1. gaseous BH3(SMe2)⁺, doublet, cation of: (dimethyl sulfide)trihydridoboron: ωB97X-D3(BJ) highest net Hirshfeld spin carried by any one H atom bonded only to the central B 0.22, Hirshfeld spin population on the dimethyl sulfide ligand 0.12
2. gaseous BH3(thf)⁺, doublet, cation of: trihydrido(tetrahydrofuran)boron: ωB97X-D3(BJ) highest net Hirshfeld spin carried by any one H atom bonded only to the central B 0.25, Hirshfeld spin population on the tetrahydrofuran ligand 0.11